C_Hf near the a-HfO₂/a-InGaZn₄O₇ interface, layer: amorphous HfO₂, distance from interface 1: 1.2 Å, bonded atoms: 5 O
functional: DFT (r2SCAN)
remark: one site in one model; a metastable level in HSE06; includes a wider rearrangement of the stack; the same calculation in HSE06 missed its lab check
transition level above valence band of amorphous InGaZn4O7 (+1/0): 0.13 eV

an O vacancy with added S near the interface of amorphous Al2O3 on amorphous InGaZn4O7, 0.1 Å into the amorphous Al2O3 from interface 1
functional: hybrid DFT (HSE06)
remark: one site in one model; the glass itself may hold the carrier; the defect moves or rebonds away from this site; its depth differs with its charge; this method missed its lab check
transition level above valence band of amorphous InGaZn4O7 (+6/+2): 0.94 eV